DFT results

Crystal  Symmetry  Functional  Remark  Magnetic moment [μ_B/atom]  experimental value
inverse spinel magnesium ferrite  Imma  r2SCAN+rVV10  -  0.0  MgFe2O4 (spinel, Fd-3m): saturation moment per atom 0.157 μB (extrapolated to 0 K)
SiS2  P21/c  HSE06+D3  -  0.0  -
BAsO3  Pbcm  r2SCAN+rVV10  -  0.0  -
AgCdVO4  Cmcm  r²SCAN  -  0.0  -
strontium iron oxide (Sr2Fe2O5)  Pmmm  r2SCAN+U  the magnetic order is undecided  0.9  -
silver technetium chloride (AgTcCl6)  Pc  r2SCAN+rVV10  -  0.0  -
ordered YBr0.5Cl2.5  Pm  r2SCAN+rVV10  -  0.0  -
L12 Ni3Ge  Pm-3m  r²SCAN  -  0.0  -
Li3Ni2RuO6  C2  PBE0  -  0.0  -
iridium osmium oxide (IrOsO4)  Cmmm  r²SCAN  -  0.0  -
defect pyrochlore PbIrO3  -  GGA-PBE  -  0.0  -
europium ruthenium phosphide (EuRu2P2)  I4/mmm  r²SCAN  -  1.4  -
sodium nickel indium fluoride (Na2NiInF7)  Imma  r²SCAN  -  0.0  saturation moment per atom 0.00245 μB (spontaneous moment, extrapolated to 0 K, magnetisation)
copper manganese fluoride (Cu2Mn3F10)  P1  r2SCAN+U  -  0.9  -
α-caesium molybdate  Pnma  r2SCAN+U  -  0.0  -
RbLaSi(CN2)4  I-4  r²SCAN  -  0.0  -
palladium platinum sulfide (PdPtS2)  Pmmm  r²SCAN  -  0.0  -
erbium nickel germanide (ErNiGe2)  Immm  GGA-PBE  4f moments left out  0.0  -
rubidium calcium lead oxide (Rb2CaPbO4)  C2/m  r²SCAN  -  0.0  -
Pm4N2Se3  C2/m  r2SCAN+rVV10  4f moments left out  0.0  -
Cu2ZnB2S5  C2  r²SCAN  -  0.0  -
Li6SrON2  R3m  r²SCAN  -  0.0  -
rubidium barium thorium arsenide (RbBa2ThAs3)  Cc  r2SCAN+rVV10  -  0.0  -
Sm7Rh3  P63mc  r²SCAN  4f moments left out; the magnetic order is undecided  0.1  -
manganese tin nitride (MnSnN2)  Pna2_1  r²SCAN  -  0.0  -
PbBrF  Pnma  HSEsol  -  0.0  -
titanium tungsten phosphide (TiWP2)  P6_3/mmc  r²SCAN  -  0.0  -
K2Ba(O2)2  C2/m  r²SCAN  -  0.0  -
TiVSe2I2  Imm2  r2SCAN+rVV10  -  0.5  -
Na-Au-Al compound NaAu3Al2  P6/mmm  GGA-PBE  -  0.0  -
lithium iron oxide (Li3Fe2O5)  P-1  r2SCAN+U  -  0.0  -
Zr5GaSb2  I4/mcm  GGA-PBE  -  0.0  -